r²SCAN gives the (103) facet of B5CN4 (Pmma) a surface energy of 3.1 J/m2.

r²SCAN gives Sn2GeO6 (Pbcn) an average volume per atom of 11 Å³ per atom.

r²SCAN gives PrGeBO5 (P31) a crystallographic density Dx of 5.28 g/cm³ and an E_hull (compound itself excluded from the hull) of -5 meV per atom.

the study of a defect in DD-RSH-CAM (with r2SCAN+rVV10's lattice and size correction) predicts that interstitial H in Mg4CdIn2Ga4O8(PO4)4 (C2/m) has an EC − ED of interstitial hydrogen (DD-RSH-CAM) of 0.77 eV, a DD-RSH-CAM acceptor ionisation energy of the defect, measured from the valence band edge of 5.92 eV, a DD-RSH-CAM energy separation between the deepest defect level and the nearer of the VBM and CBM of 0.77 eV and a formation energy of interstitial H⁺ with the Fermi level at the valence band maximum (DD-RSH-CAM, H2 gas reference) of -4.18 eV.

r²SCAN predicts that KSc2Hf3B8O2 (P-6m2) has a ΔEf of -1.5 eV per atom.

r²SCAN predicts that the (110) surface of Ti3N4 (Pm-3m) has a work function φ of 4.2 eV.

r²SCAN gives Ba3PtO4 (I4/mmm) a net magnetization of 0.0 Bohr magnetons per atom.

r2SCAN+rVV10 gives Hf4Te5 (Pmmn) a net magnetization of 0.0 Bohr magnetons per atom.

r²SCAN gives Na3C2As (R-3m) a ρλ product of 83.9 10⁻¹⁶ Ω m², a ρλ figure of merit along the optimum axis of 56.5 10⁻¹⁶ Ω m² and a spin polarization of the current (negative for minority spin) of 0.00 %.

HSEsol gives Ca7Ag16PdTe16 (C2/m) a crystallographic density Dx of 6.59 g/cm³ and an E_hull (compound itself excluded from the hull) of 35 meV per atom.

r²SCAN gives Ti2Nb3S2 (I4/mmm) a crystallographic density Dx of 6.03 g/cm³, an E_hull (compound itself excluded from the hull) of 66 meV per atom, an E_coh per atom of 5.82 eV per atom and an electronic DOS g(EF) of 0.62 per eV per atom.

HSE06 gives Cu2SiSe3 (Cc) a theoretical band gap Eg of 1.6 eV.

r2SCAN+rVV10 gives Ta2NbTe2 (I4/mmm) a bulk modulus B of 68 GPa.

r²SCAN gives W2ReRh3 (P21/m) an average volume per atom of 14 Å³ per atom.

r2SCAN+rVV10 predicts that BiNiSe (Pmn21) has a net magnetization of 0.1 Bohr magnetons per atom.

r²SCAN gives Er3Co2Ge3 (Cmcm) (remark: 4f moments left out) a largest site-resolved magnetic moment of 1.23 μB, a saturation magnetisation μ_0M_s of 0.00 T, an abs(P(EF)) of 0.00 % and an energy of the lowest non-ferromagnetic order relative to the ferromagnetic state of -6 meV per magnetic atom.

r2SCAN+U+rVV10 gives the (001) facet of CuCrO4 (P-1) a surface energy of 0.2 J/m2.

RPBE predicts that the (102) facet of MgCuGa2 (P4/mmm) (remark: relaxed again to a volume 9% larger than its try's) has an E_ads of CO (RPBE) of -0.25 eV.

r2SCAN+rVV10 gives Ag3VSe4 (Pmn21) an average volume per atom of 25 Å³ per atom.

r²SCAN predicts that Hg3ZnS4 (Cmcm) has a ΔEf of -0.4 eV per atom.

r2SCAN+rVV10 predicts that LiBiMgO4 (P4122) has a bulk modulus B of 102 GPa.

r²SCAN gives perovskite GdGaO3 a largest site-resolved magnetic moment of 6.86 μB, a saturation magnetisation μ_0M_s of 0.00 T and an energy of the lowest non-ferromagnetic order relative to the ferromagnetic state of -2 meV per magnetic atom.

HSE06 predicts that Si15C12N4 (I-43m) has a theoretical band gap Eg of 2.8 eV.

r²SCAN predicts that BaNiSi (P213) has a crystallographic density Dx of 5.50 g/cm³, an E_hull (compound itself excluded from the hull) of 25 meV per atom, an E_coh per atom of 4.30 eV per atom and an electronic DOS g(EF) of 0.23 per eV per atom.